| Formula | Symmetry | System | Method | Result |
|---|---|---|---|---|
| Ga2SeS | P6_3mc | under biaxial strain of -1% in the (0001) plane | PBEsol+D3(BJ) | average volume per atom 21.6 Å^3/atom |
| In3GaSe3S | - | 2D slab, in-plane strain: +1.2%, biaxial | revPBE+D3(BJ) | conduction band minimum below the vacuum level 4.24 eV |
| La2Rh2Cd | P4/mbm | - | RPBE | formation energy from the elements -0.64 eV/atom |
| YScAl2O6 | I-42m | - | rVV10+U | average volume per atom 10.0 Å^3/atom |
| TiPtTe4 | P2/m | - | PBE+D3(BJ) | minimum first-shell distance around Pt 2.693 Å; distance from platinum to the furthest atom in its first coordination sphere 2.764 Å |
| Ni3Sb2PBr | C2 | +1.5% [100] uniaxial strain | PBEsol | DOS within ~0.4 eV of EF 0.520 states/eV per atom |
| Co2Au3In3 | P3m1 | -1.5% uniaxial strain along [0001] | rVV10 | mean transverse strain ε_trans 0.729 % |
| GaAlB2N4 | Cm | -3% [001] uniaxial strain | PBEsol | energy difference ΔE with respect to the unstrained lattice 11.53 meV/atom; uniaxial stress (+ tensile, − compressive) -14.63 GPa |
| VCoGe | P6_3/mmc | lattice fixed to that of MnCoGe | r²SCAN | calculated E_gap 0.00 eV |
| Ag3In3SnSb | Pmm2 | - | PBEsol | formation energy from the elements 0.07 eV/atom |
| Li2SrTaNbO7 | I4mm | -1% [001] uniaxial strain | PBEsol | average volume per atom 11.7 Å^3/atom |
| SrAl2SnO6 | Imm2 | - | HSEsol | calculated E_gap 2.71 eV |